Computed values

diamond-cubic Ge (Fd-3m), S on Ge's site next to interstitial O, at the measured lattice, charge +1, spin 1/2, about C1 symmetry, nucleus: Ge with 4 Ge at 2.43 to 2.45 Å, 2.43 Å from the atom with the most spin
functional: r2SCAN on HSE06 geometries
remark: rough, as it's sensitive to the k-mesh; the isotropic part lacks core polarization
isotropic ⁷³Ge hyperfine constant: -9.26 MHz
⁷³Ge dipolar hyperfine constant T (A∥ = a_iso + 2T): -1.40 MHz